{"formula": "InGaSSe", "sg": "P2/m", "case": "magnesium substituting for indium, on 1 of 8 sublattice sites", "xc": "LDA", "remark": "doubtful: it includes the strain energy of another functional's geometry", "substitutional energy [eV]": -0.2}
{"formula": "CaY2ZrO6", "sg": "R3", "case": "Cd substituting for Y (site 2 of 2), 1 in 8", "xc": "PBEsol", "substitutional energy [eV]": 8.2}
{"formula": "Hf3ZrCN2", "sg": "R3m", "case": "chlorine substituting for nitrogen (next to 6 Hf), on 1 of 8 sublattice sites", "xc": "PBEsol", "substitutional energy [eV]": 3.5}
{"formula": "Hf3Ge3N8", "sg": "C2", "case": "aluminum substituting for germanium (site 1 of 2), on 1 of 6 sublattice sites", "xc": "PBEsol", "substitutional energy [eV]": -1.2}
{"formula": "TiNb2Mo intermetallic", "sg": "Fm-3m", "case": "tungsten substituting for niobium, on 1 of 32 sublattice sites", "xc": "rMS-RPBEl", "remark": "doubtful: it includes the strain energy of another functional's geometry", "substitutional energy [eV]": 0.0}
{"formula": "Zn2AlNO2", "sg": "Cmc21", "case": "Cu substituting for Zn, 1 in 12", "xc": "r2SCAN+D3(BJ)-ATM", "substitutional energy [eV]": 2.4}
{"formula": "Hf3ZrS7Se", "sg": "P3m1", "case": "iodine substituting for sulfur (site 1 of 7), on 1 of 28 sublattice sites", "xc": "r2SCAN+D3(BJ)", "substitutional energy [eV]": 0.9}
{"formula": "GeGa4Se7", "sg": "Pc", "case": "chlorine substituting for selenium (site 2 of 7), on 1 of 28 sublattice sites", "xc": "r2SCAN", "remark": "doubtful", "substitutional energy [eV]": 1.1}
{"formula": "AgAlTe2", "sg": "I-42d", "case": "As substituting for Ag, 1 in 8", "xc": "HSE06", "substitutional energy [eV]": 2.2}
{"formula": "FeCo2PtNi4 intermetallic", "sg": "Pmmm", "case": "zinc substituting for iron, on 1 of 4 sublattice sites", "xc": "PBEsol", "substitutional energy [eV]": -0.1}
{"formula": "Ti3SiGe2", "sg": "P63/mmc", "case": "manganese substituting for titanium (next to 6 Ge), on 1 of 18 sublattice sites", "xc": "PBEsol", "substitutional energy [eV]": 1.8}
{"formula": "In2GaBAs4", "sg": "Pmm2", "case": "sulfur substituting for arsenic (next to 2 B), on 1 of 16 sublattice sites", "xc": "HSE06", "remark": "doubtful: it includes the strain energy of another functional's geometry", "substitutional energy [eV]": -0.5}